Simulation summary

| Compound | Symmetry | Case | Method | Remark | Result |
|---|---|---|---|---|---|
| Cs₂AgSbBr₆ double perovskite | - | - | r2SCAN+rVV10 | - | net moment 0.0 μB/atom |
| Bi₃O₂SI₃ | P4mm | - | r2SCAN+rVV10 | or more | hole mass in the heaviest direction 50 mₑ |
| BaHfS₃ | P6₃mc | gap: HSE06, wavelength: 589, thickness: 500 | r2SCAN with independent particles and HSE06's gap, at long wavelengths | - | long-wave refractive index by independent particles 2.68; long-wave birefringence by independent particles 0.210 |
| chalcopyrite NaPN₂ | - | - | r2SCAN | - | density 3.17 g/cm³; energy above competing phases -210 meV/atom; cohesive energy 4.31 eV/atom |
| BaMo₂N₄ | I4̄ | element: Ba | r2SCAN | - | theoretical band gap once filled with Ba 0.00 eV |
| LiPtBi | F4̄3m | wavelength: 633, thickness: 10 | r2SCAN | - | least plasma energy over polarisations 6.49 eV; ratio of the second-greatest to the greatest of the three principal plasma energies 1; reflectance at 633 nm 77 %; plasmonic quality −ε1/ε2 at 633 nm 1.84; lightness L* 84; redness a* 2 |
| RbScO₂ | I4̄2d | - | HSE06 | - | energy of formation -2.8 eV/atom |
| NaCa₃N | R3m | - | r2SCAN | - | density 1.75 g/cm³; cohesive energy 2.92 eV/atom |